When the (110) surface of Y5Au4Al (P4/mmm) (10.1 Å film) is calculated with GAM, the WF is 3.30 eV.
When the FeRh4Si2(0001) surface (R-3m, #166) (13.3-Å-thick slab) is calculated with DFT-r2SCAN, the WF is 4.32 eV.
We ran DFT-PBEsol on the (10-10) surface of Ti2TaZn6 (P6/mmm) (12.6 Å film) and found that its WF is 4.75 eV.
When the (10-10) surface of Mg3La3Au2In (P-62m) (19.6 Å film) is calculated with DFT-HSE06, the WF is 2.83 eV.
We ran DFT-HSE06 on the (10-10) surface of TaZn3 (P63/mmc) (11.9 Å film) and found that its WF is 4.41 eV.
We ran DFT-HSE06 on the (11-20) surface of BaPtGa2 (R-3m) (4.3 Å film) and found that its WF is 2.70 eV.
When a (10-10) film of PtAg5 (t_film ≈ 13 Å, surface ∥ parent {11-20}_hex, Au replacing the outermost Ag) is calculated with DFT-r2SCAN, the WF is 5.02 eV.
We ran N12 on the SrCaSn6(10-11) surface (R-3m, #166) (11.5-Å-thick slab) and found that its WF is 3.00 eV.
When the BaYIn2(110) surface (P4/mmm, #123) (13.8-Å-thick slab) is calculated with DFT-PBEsol, the WF is 3.14 eV.
We ran MS1 on the Ag3Cu(110) surface (P4/mmm, #123) (8.0-Å-thick slab) and found that its WF is 4.14 eV.
We ran DFT-PBEsol on the WCrO4(010) surface (Cmmm, #65) (6.7-Å-thick slab) (remark: not the ground state) and found that its WF is 5.13 eV.
We ran DFT-PBEsol on a (101) film of Pt4Au (~10 Å thick ({531} of the parent cubic lattice), outermost Pt replaced by Cu) and found that its WF is 5.00 eV.